First-principles data

Compound  System  Theory  Remark  Valence band maximum of the slab's upper half relative to vacuum [eV]  LUMO level of the upper half of the slab relative to vacuum [eV]
α-quartz SiO2(10-10) with 7.6 vicinal silanols per nm², after replacing 2.3 OH per nm² by Cl  1.31 nm² surface cell  r2SCAN+rVV10  -  -8.28  -1.29
(111)-oriented bixbyite Y2O3 with 3.1 oxygen atoms per nm² of its clean surface exchanged for bromine at 2 Br per O  1.94 nm² surface cell  r2SCAN+rVV10  a rebuilt layer, which a real surface needn't reach  -7.45  -3.12
initially clean α-Al2O3(1-102) after 1:2 replacement of oxygen by fluorine (6.6 O nm⁻² replaced)  1.22 nm² surface cell  r2SCAN+rVV10  a rebuilt layer, which a real surface needn't reach  -9.29  -3.08
HBr-covered rutile GeO2(110) (2.8 HBr/nm², initially bare)  1.07 nm² surface cell  r2SCAN+rVV10  sensitive to the slab's thickness  -7.79  -4.96
H-terminated Ge(111) surface, one H atop each top Ge atom, after Cl substitution of 0.8 H nm⁻²  1.25 nm² surface cell  r2SCAN+rVV10  this method missed its lab check on level shifts  -4.84  -4.04
bare m-ZrO2(001) in a rearranged geometry after 1:2 exchange of oxygen for fluorine at 5.6 O sites/nm²  1.07 nm² surface cell  r2SCAN+rVV10  -  -8.94  -4.31
rearranged form of fluorinated β-Ga2O3(010), with terminal F and bridging F  1.37 nm² surface cell  r2SCAN+rVV10  -  -9.01  -5.66
GaN(0001), with three F for every four top Ga atoms, after replacing 2.9 N per nm² by 3 F each  1.05 nm² surface cell  r2SCAN+rVV10  a rebuilt layer, which a real surface needn't reach; the polar slab has an unscreened field  -8.53  -5.16